First-principles data

* tetragonal Ta3VW4 [#123]: HSEsol calculated bandgap 0.00 eV
* orthorhombic Ti3W(0 0 1) surface [#63], thickness t = 4.4 Å: vdW-DF-cx WF 4.11 eV